When PtTe (space group #129) (face: (0 0 1)) is calculated with RPBE (remark: on (001)), the potential of zero charge (RPBE) is -0.73 V and the C_dl (RPBE) is 15.2 μF/cm².